r²SCAN predicts that NbCrSn4(011) surface in F222, No. 22 has a specific surface energy of 0.82 J/m^2.
r2SCAN+U+rVV10 gives VSbO4Se in P1 a maximum local magnetic moment of 1.54 μ_B, a net magnetization of 0.00 T and an E(lowest non-FM order) − E(FM) of -4 meV per magnetic atom.
r²SCAN predicts that Na2W4O13 in C2/m has a total magnetic moment per atom of 0.00 μB/atom.
r2SCANh predicts that LaSc(BH4)6 in P-31c, No. 163 has a computed smallest direct gap of 5.15 eV, a crystallographic density D_x of 1.36 g/cm³ and a decomposition energy (negative if stable) of 6 meV atom⁻¹.
r2SCAN+U gives BaCu2O3 in I4_1/amd, No. 141 a computed smallest direct gap of 1.56 eV.
r²SCAN gives the (10-12) surface of Ta3Fe3BiSb2 in P3m1 (no spin) (remark: may be polar) a specific surface energy of 2.13 J/m^2.
r2SCAN+rVV10 predicts that In3Sn2As3 in R3m has a computed band gap E_g of 0.00 eV.
r²SCAN gives LaRhS3 in Pnma, No. 62 a crystallographic density D_x of 5.73 g/cm³, a decomposition energy (negative if stable) of 8 meV atom⁻¹ and an E_coh per atom of 5.21 eV atom⁻¹.
r²SCAN predicts that Na3Os2Sb5 in P1 has an atomic volume of 25.8 Å³ per atom.
r²SCAN predicts that Mg2Zn2SiN4 in Pbca has a heat of formation of -0.76 eV atom⁻¹.
r²SCAN predicts that SrScO in P2/c has a maximum local magnetic moment of 0.21 μ_B, a net magnetization of 0.00 T, a Fermi-level spin polarization magnitude of 0.00 % and an E(lowest non-FM order) − E(FM) of -45 meV per magnetic atom.
PBEsol+DMFT at 600 K with a fixed double counting, paramagnetic predicts that Co2Rh4Be3Al2 in I4mm has a charge gap of the paramagnetic DMFT solution of 0.0 eV, a DMFT mass enhancement 1/Z of 2.03, a γ_DMFT per f.u. of 64.5 mJ/(mol K²), a maximum instantaneous local moment along a single axis (DMFT) of 1.55 μ_B and a largest persistent on-site moment along one axis in the paramagnetic DMFT solution of 0.75 μ_B.
HSE gives CrThS3 in Pnma, No. 62 a computed smallest direct gap of 2.10 eV.
r2SCAN+rVV10 predicts that the (110) surface of ScCd2Sn in P4/mmm has an E_vac − E_F of 3.88 eV.
r2SCAN+U predicts that Cs2Ga2(O2)(PO4)2 in P-1, No. 2 has a total magnetic moment per atom of 0.00 μB/atom.
r²SCAN gives Ti9PbSi2C6 in P-3m1, No. 164 a crystallographic density D_x of 5.62 g/cm³, a decomposition energy (negative if stable) of 21 meV atom⁻¹, an E_coh per atom of 6.43 eV atom⁻¹ and a DOS at the Fermi level of 0.38 per eV per atom.
r2SCAN+rVV10 predicts that KGaSn7 in P-43m, No. 215 has a modulus of rigidity (G) of 26 GPa and a Young's modulus of elasticity of 65 GPa.
r2SCAN+rVV10 predicts that LaRuF7 in P2/c, No. 13 has a heat of formation of -3.09 eV atom⁻¹.
r2SCAN+rVV10 gives Cu2Pd3Te4 in Fd-3m, No. 227 a computed band gap E_g of 0.00 eV.
r²SCAN gives Co4RhGa8(110) surface in P4/mmm, No. 123 a specific surface energy of 1.28 J/m^2.
RPBE gives Nb2Tc in I4/mmm, No. 139 (compare: elements) a V_0 (RPBE) of 17.09 Å³ per atom and a formation energy computed using the RPBE functional of -0.270 eV atom⁻¹.
r2SCAN+rVV10 predicts that AsCl5 in P4/nmm, No. 129 has a heat of formation of -0.60 eV atom⁻¹.
r²SCAN gives KTi(CN2)2 in R-3m, No. 166 (remark: the magnetic order is undecided) a total magnetic moment per atom of 0.12 μB/atom.
r²SCAN gives Sc2RhO5 in Pmn2_1, No. 31 (remark: the magnetic order is undecided) a total magnetic moment per atom of 0.02 μB/atom.
r²SCAN predicts that TiO in Pm-3m, No. 221 has a heat of formation of -2.66 eV atom⁻¹. In experiments on TiO (phase not stated), the formation enthalpy is -519.7 kJ/mol (298 K).
r²SCAN predicts that BaLaNbVO6(10-17) surface in R-3, No. 148 has a specific surface energy of 1.28 J/m^2.
r2SCAN+rVV10 gives wurtzite-stannite Cu2MgSnS4(010) surface a specific surface energy of 0.37 J/m^2.
r²SCAN predicts that Ti4V7Al in P-3m1, No. 164 has a total magnetic moment per atom of 0.03 μB/atom.
r²SCAN predicts that Ag2TiWO6 in P-1, No. 2 (no spin) has a computed smallest direct gap of 2.01 eV.
r²SCAN predicts that LaV2Cu2 in P-3m1, No. 164 has a crystallographic density D_x of 6.82 g/cm³, a decomposition energy (negative if stable) of 22 meV atom⁻¹, an E_coh per atom of 4.31 eV atom⁻¹ and a DOS at the Fermi level of 0.76 per eV per atom.
r²SCAN predicts that La2MnRh4B4 in Fmmm has a crystallographic density D_x of 8.40 g/cm³, a decomposition energy (negative if stable) of 72 meV atom⁻¹, an E_coh per atom of 5.88 eV atom⁻¹ and a DOS at the Fermi level of 0.39 per eV per atom.
r²SCAN gives Re3OsN in P6_3mc, No. 186 a heat of formation of -0.09 eV atom⁻¹.